DFT results

With rev-vdW-DF2, we obtain for SiH2I on N(CH3)2-covered C54 TiSi2(111) (Si-terminated, initially 3.7 N(CH3)2/nm²) (1.36 nm² surface supercell) (remark: this method missed its lab check on clean surfaces) a formation energy taking SiH4(g), HI(g) and H2(g) as reference states of -1.05 eV and a ΔΔE_ads vs. clean surface (positive = weaker binding) of 0.44 eV.
Calculations on interstitial fluorine near the interface between amorphous HfO2 and the underlying amorphous In3GaZn2O8 (0.6 Å into the amorphous HfO2 from interface 2, bonded to 1 Hf at charge +1, bonded to 2 Hf at charge -1, Fermi level at the VBM of amorphous In3GaZn2O8, against F2 molecules) with r2SCAN (remark: one site in one model; includes a wider rearrangement of the stack; not converged with the cell's size; not checked against measurements) yield an E^f (q = 0) of -1.40 eV and an E^f (q = -1) of -0.99 eV.
With HSE06, we obtain for V_O near the a-La2O3/a-SiO2 interface (a-SiO2 side, 4.6 Å from interface 2, site with 2 Si nearest neighbors, Fermi level at the valence band maximum of a-La2O3, O2 molecule reference) (remark: one site in one model; not checked against measurements) an E^f (q = 0) of 5.09 eV, an E^f (q = -1) of 9.76 eV and an E^f (q = -2) of 14.19 eV.
With r2SCAN, we obtain for interstitial hydrogen near the interface between amorphous HfO2 and the underlying amorphous SiO2 (on the a-HfO2 side, 4.0 Å from interface 1, bonds: 1 O at charge +2, 3 Hf at charge -1, Fermi level at the valence band maximum of a-HfO2, chemical potential from H2 molecules) (remark: one site in one model; its depth differs with its charge; not checked against measurements) an E^f (q = -1) of 3.89 eV.
Calculations on near-interfacial oxygen vacancy in the HfO2/Ge(001) system (4.4 Å into the amorphous HfO2 from interface 2, the lower (001) face of Ge against HfO2, at a site bonded to 3 Hf, Fermi level at the VBM of Ge, against O2 molecules) with HISS (remark: one site in one model; a lower structure may be missing; not checked against measurements) yield an E^f (q = +2) of 2.57 eV.
With HISS, we obtain for interstitial indium near the interface between amorphous HfO2 and the underlying amorphous InGaZn4O7 (6.8 Å into the amorphous InGaZn4O7 from interface 1, bonded to 5 O at charge +3, Fermi level at the VBM of amorphous InGaZn4O7, against tetragonal In) (remark: one site in one model; includes a wider rearrangement of the stack; the defect moves or rebonds away from this site; not converged with the cell's size; a hybrid's energy for a metal is a doubtful reference; not checked against measurements) an E^f (q = +3) of -8.93 eV.
With r2SCAN, we obtain for interstitial O near the SiO2/4H-SiC interfaces on both polar faces (model 3) (5.6 Å into the 4H-SiC from interface 1, the Si face, (0001), of 4H-SiC against SiO2, bonded to 1 C + 2 Si at charge +2, bonded to 4 Si at charge -2, Fermi level at the VBM of 4H-SiC, against O2 molecules) (remark: one site in one model; its depth differs with its charge; not checked against measurements) an E^f (q = +2) of 1.41 eV, an E^f (q = +1) of 0.92 eV and an E^f (q = -2) of 5.31 eV.
Calculations on atomic Rh adsorbed on Al/Rh-terminated RhAl(110) precovered with 4.0 Al(CH3) per nm² (1.01 nm² surface supercell) with RPBE//rev-vdW-DF2 (remark: the same calculation in rev-vdW-DF2 missed its lab check on clean surfaces) yield a ΔE_form vs. Rh(s) of -0.62 eV and a ΔΔE_ads vs. clean surface (positive = weaker binding) of -1.38 eV.
With optB88-vdW//rev-vdW-DF2, we obtain for the SiIOCH3 adsorbate on the Si termination of HfSi(210) (axis convention b < c < a) (remark: the same calculation in rev-vdW-DF2 missed its lab check) a formation energy w.r.t. CH4(g), H2O(g), SiH4(g), HI(g) and H2(g) of -2.05 eV.
With optB88-vdW//rev-vdW-DF2, we obtain for CHCHCHCC on Ir(100) (remark: the same calculation in rev-vdW-DF2 missed its lab check) a formation energy referenced to gas-phase CH4 and H2 of 4.22 eV.
Calculations on interstitial O in amorphous In-Ga-Zn oxide (In:Ga:Zn = 2:1:2) (at a site where it rests at charge 0 as a peroxide ion, with O bonded to Ga at 2.12 Å, In at 2.23 Å, and O bonded to Ga at 1.94 Å, Zn at 1.97 Å, Fermi level at the conduction band minimum, against ½O2) with HISS (remark: a learned potential made the glass; not checked against measurements, and a related check on crystals missed; a single hole may be bound too weakly; one site in one model; includes a lasting rearrangement of the glass) yield a defect formation energy E^f[X^q] for q = -1 of 0.20 eV.
With HSE06, we obtain for In on As's site near the interface of HfO2 on In-terminated InAs(001) (1.1 Å into the InAs from interface 2, the lower cation-terminated (001) face of InAs against HfO2, at a site bonded to 4 In, Fermi level at the VBM of InAs, against tetragonal In and grey As) (remark: one site in one model; a hybrid's energy for a metal is a doubtful reference; not checked against measurements) an E^f (q = 0) of 1.95 eV, an E^f (q = -1) of 2.60 eV and an E^f (q = -2) of 3.35 eV.
With r2SCAN, we obtain for the oxygen interstitial (O_i) in the vicinity of the Si(001)–SiO2 interface (structural model 3) (a-SiO2 at 2.4 Å from interface 1, q = 0 with 2 bonded Si, q = -2 with 2 bonded Si, Fermi level at EV(Si), against gas-phase O2 molecules) (remark: one site in one model; the defect moves or rebonds away from this site; its depth differs with its charge; not checked against measurements) an E^f (q = -1) of 1.21 eV.
With rev-vdW-DF2, we obtain for Zr(CH2)(CH3)Cp2 adsorbed on Al-terminated D023-ZrAl3(110) (remark: this method missed its lab check) a formation energy, ΔE_form, using solid Zr, CH4 gas and H2 gas as references of 9.67 eV.
Calculations on Ga vacancy (V_Ga) near the heterojunction of pseudomorphic Al0.25Ga0.75N with GaN(0001) (4.2 Å into the GaN from interface 2, the N face, (000-1), of GaN against Al0.25Ga0.75N, at a site bonded to 4 N, Fermi level at the VBM of GaN, against α-Ga) with HSE06 (remark: one site in one model; a broken-symmetry spin state; a hybrid's energy for a metal is a doubtful reference; not checked against measurements) yield an E^f (q = +1) of 7.14 eV.
Calculations on interstitial O near the interface of GeO2 on Ge(001) (7.6 Å into the Ge from interface 1, bonded to 2 Ge at charge 0, Fermi level at the VBM of Ge, against O2 molecules) with r2SCAN (remark: one site in one model; not converged with the cell's size; not checked against measurements) yield an E^f (q = 0) of -1.58 eV.